Calculated properties

1. YAl₆ (No. 125), Sr-on-Y substitution, substitution level 1/4: MGGAC average DOS within approximately ±0.4 eV of the Fermi level 0.245 states/eV per atom